Calculated properties

BiAl4Sb3(102) slab (I-42m) | DFT (r2SCAN) | surface energy: 0.60 J/m2
SrLa4O7 (C2/m), (10-1) surface | DFT (r2SCAN) | surface energy: 0.79 J/m2
hexagonal C40 TiSi2(21-31) slab | DFT (r2SCAN) | surface energy: 1.86 J/m2
TbNaS2(100) slab (Fd-3m) | DFT (r2SCAN) | surface energy: 0.51 J/m2
Fr2Sr2Ta3O10 (I4/mmm), (001) surface | r2SCAN+rVV10 | surface energy: 0.08 J/m2
AuBa3O4(010) slab (Pmma) | r2SCAN+rVV10 | surface energy: 0.68 J/m2
Hf5Mg4Sc11As20(130) slab (I4/m) | DFT (r2SCAN) | surface energy: 0.81 J/m2
HfScAgSe2S2(001) slab (P4122) | DFT (r2SCAN) | surface energy: 0.57 J/m2
ordered OsGe0.25Si0.75(01-15) slab (R-3m) | DFT (r2SCAN) | surface energy: 1.88 J/m2
Zr2HfSi(111) slab (P42/n) | DFT (r2SCAN) | surface energy: 2.04 J/m2
V3W2Re2Os2Al (I4/mmm), (116) surface | DFT (r2SCAN) | surface energy: 3.48 J/m2
LiLa3SiS7 (P63), (21-31) surface | DFT (r2SCAN) | surface energy: 0.79 J/m2
Sc7N9 (P4/mmm), (001) surface | DFT (r2SCAN) | surface energy: 0.17 J/m2
IrGe4As3(110) slab (P1) | r2SCAN+rVV10 (remark: may be polar) | surface energy: 1.29 J/m2
NiCdSi2O6(010) slab (C2/c) | r2SCAN+U (remark: may be polar) | surface energy: 2.28 J/m2
GaIn2N3(010) slab (Pna21) | DFT (r2SCAN) | surface energy: 1.61 J/m2
Sn2LiTe3(101) slab (P4/mmm) | DFT (r2SCAN) (remark: perhaps lowered by a distortion) | surface energy: 0.20 J/m2
Al3O7P(101) slab (C2) | DFT (r2SCAN) | surface energy: 1.63 J/m2
Mo3NiGe4 (R3), (3-1-21) surface, no spin | DFT (PBEsol) | surface energy: 1.79 J/m2
Al12Ga4As15Te(110) slab (I-43m) | DFT (r2SCAN) | surface energy: 0.67 J/m2
IrFeTa2GeSb(021) slab (Pmn21), no spin | r2SCAN+rVV10 (remark: may be polar) | surface energy: 2.44 J/m2
ZnBa8B6N12(210) slab (Fd-3m) | DFT (r2SCAN) (remark: perhaps lowered by a distortion) | surface energy: 0.83 J/m2
BeSr2O3(021) slab (Cmce) | r2SCAN+rVV10 | surface energy: 1.08 J/m2
Zr7AgGa2 (P4/mmm), (201) surface | DFT (PBEsol) | surface energy: 1.84 J/m2
LiFeIr3Al (P-6), (0001) surface | DFT (r2SCAN) | surface energy: 1.96 J/m2
Pb3K2O4(001) slab (P1) | DFT (r2SCAN) (remark: may be polar) | surface energy: 0.37 J/m2
PbNi11Zr36N12(011) slab (Pmm2), no spin | DFT (r2SCAN) | surface energy: 1.90 J/m2
Al2Ir2Ca(103) slab (I4/mmm) | DFT (r2SCAN) | surface energy: 1.38 J/m2
Pd6HfY(0001) slab (P63/mmc) | DFT (r2SCAN) | surface energy: 1.66 J/m2
InRbO2(001) slab (Pbca) | DFT (r2SCAN) | surface energy: 0.82 J/m2
RuLa2(118) slab (I4/mmm) | r2SCAN+rVV10 | surface energy: 0.57 J/m2
Hf2Zr2N5H (C2), (103) surface | DFT (PBEsol) | surface energy: 1.45 J/m2